{"compound": "a Si vacancy with added H near the interface of Si4O5N2 on Si(001)", "system": "1.0 Å into the Si from interface 1", "method": "HSE06", "remark": "one site in one model; the defect moves or rebonds away from this site; not checked against measurements", "binding energy relative to interstitial H at a depth of 5.5 Å in the Si (positive if bound) with the Fermi level at the Si conduction band minimum [eV]": 2.30}